First-principles data

| Crystal | Space group | Method | Result |
|---|---|---|---|
| Ca4PtCu | No. 15 | r²SCAN | ρλ product along the least favorable axis 33.0 ×10⁻¹⁶ Ω m² |
| Y2FeAlC | P4/mmm | r²SCAN | C 2p orbital occupancy per atom 3.4; band center ε_2p − EF of occupied C states -2.98 eV |
| Tl2NiPu3O12 | No. 2 | r2SCAN+U | average Bader volume of Tl 34.7 Å³; average Bader volume of Ni 8.4 Å³; average Bader volume of Pu 13.6 Å³; average Bader volume of O 15.2 Å³ |
| CuMnTaO6 | No. 102 | r2SCAN+U | average electron effective mass 11.00 m0 |